First-principles data

According to Boltzmann equation in PET-MAD, on a structure that the potential relaxed and DFT didn't, Li4CuZnSnSb in R3m (temperature: 300) has a mean lattice thermal conductivity at 300 K by the Boltzmann equation in a learned potential of 3.35 W/(m K), a lattice thermal conductivity in its best direction at 300 K by the Boltzmann equation in a learned potential of 3.38 W/(m K), a lattice thermal conductivity in its worst direction at 300 K by the Boltzmann equation in a learned potential of 3.33 W/(m K), a ratio of the best direction's lattice thermal conductivity to the worst's at 300 K by the Boltzmann equation in a learned potential of 1.01, a mean lattice thermal conductivity with one isotope of each element at 300 K by the Boltzmann equation in a learned potential of 3.41 W/(m K) and a mean width of the phonons, as a share of their frequency, at 300 K by the Boltzmann equation in a learned potential of 2.65 %.

At the r2SCAN level, Ni4SiB(001) in Pnma (no spin) shows a work function of 4.91 eV.

According to r²SCAN+rVV10, the (100) surface of Be2NOF5 in P212121 has an ionization energy of 8.89 eV.

As measured, YSi2 (phase not stated) has a density of 4.39 g/cm³. According to r2SCAN, yttrium disilicide in Cmmm has a density of 4.16 g/cm³, a cohesive energy of 5.04 eV/atom and a states at Fermi level of 0.419 per eV per atom.

According to a photodiode's simulation (drift-diffusion from r²SCAN and HSE06, with an input set by hand), tetragonal silicon(IV) sulfide (wavelength: 248, thickness: 2000, diameter: 50, bias: 3, gap: HSE06, bands: semilocal, shift: 0.4) (remark: with an input set by hand) has a photodiode bandwidth of 4.60 GHz, a quantum efficiency at 248 nm of 92 %, a bandwidth-efficiency product of 4.22 GHz and a saturation current density of 645.2 A/cm².

At the r2SCAN level, Ti2NbCN2 in R3m shows a net moment of 0.00 μB/atom.

According to r2SCAN, Lu4Ti3O12 in P-1 has a bulk modulus of 193 GPa.

According to HSE06, CsBiSb in Fmmm has a calculated least direct gap of 1.24 eV and a calculated band gap with spin-orbit coupling of 0.98 eV.

At the r2SCAN level, TmTh2Pt2AgSn3 in P3m1 shows a hole mass in the heaviest direction of 0.70 mₑ, a holes' distance to the next band at their edge of 0.00 eV, a holes' least distance to the next band, among the states near their edge of 0.00 eV and a distance from the holes' edge to the other spin's of 0.00 eV.

According to r²SCAN+U, aluminum orthovanadate in P-1 has a volume of 11.8 Å³/atom.

At the r2SCAN level, Mo2GeSiAs2 in Cm shows a shear modulus of 103 GPa and a Young's modulus of 252 GPa.

At the HSE06 level, YCuO2 in R-3m (temperature: 300) shows a lattice thermal conductivity along c at 300 K by the Boltzmann equation in HSE06 of 32.77 W/(m K).

At the r²SCAN+rVV10 level, (O2)NbF6(101) in Immm (remark: perhaps lowered by a distortion) shows a surface energy of 0.08 J/m2.

At the r2SCAN level, W5Ir2B14 in P2_1/m shows a net moment of 0.00 μB/atom.

At the HSEsol level, CaLa2Se4 in I-42d shows a calculated band gap of 2.44 eV.

According to the Bethe-Salpeter equation for an X-ray absorption spectrum (on r²SCAN's bands), Ga3OCl5 in P-1 (element: O) has a cross-section at the first peak of the O K edge by the Bethe-Salpeter equation of 3.13 Mb.

At the r2SCAN level, La3Lu5Pd4 in Pm shows a density of 9.27 g/cm³, an energy above competing phases of 32 meV/atom, a cohesive energy of 4.76 eV/atom and a states at Fermi level of 0.73 per eV per atom.

According to r2SCAN, RuPtAl2 in P4/mmm has a bulk modulus of 217 GPa.

According to Boltzmann equation in r²SCAN, LaTa2O5N in P2_1 has a share of the lattice thermal conductivity that is tunnelling between modes at 300 K by the Boltzmann equation in r2SCAN of 10.31 %, a ratio of the best direction's lattice thermal conductivity to the worst's at 300 K by the Boltzmann equation in r2SCAN of 1.78, a lattice thermal conductivity in its worst direction at 300 K by the Boltzmann equation in r2SCAN of 4.24 W/(m K), a mean width of the phonons, as a share of their frequency, in r2SCAN at 300 K of 1.8 % and a mean lattice thermal conductivity at 300 K by the Boltzmann equation in r2SCAN of 5.64 W/(m K).

At the r2SCAN level, CaPd5 in P6/mmm shows a density of 8.85 g/cm³, an energy above competing phases of 8 meV/atom, a cohesive energy of 4.14 eV/atom and a states at Fermi level of 0.89 per eV per atom.

At the r2SCAN level, Sc4NbV3Ir8Sb8 in P-4 shows a Young's modulus of 181 GPa.

According to r2SCAN, In4AsSe3(110) in Pm-3m has a surface energy of 0.35 J/m2.

At the vdW-DF-cx level, Mg8GeSb in P4mm shows a density of 2.71 g/cm³, an energy above competing phases of 52 meV/atom and a states at Fermi level of 0.26 per eV per atom.

According to an index that was given by hand, V2Mo2O11 in C2/m (gap: HSE06, wavelength: 248, period: 100, width: 30, height: 150) (remark: with an index that was given by hand) has a wire-grid extinction ratio at 248 nm of 56.2 dB, a wire-grid transmittance at 248 nm of 41 %, a film's refractive index n at 248 nm of 2.80 and a film's extinction coefficient k at 248 nm of 1.55.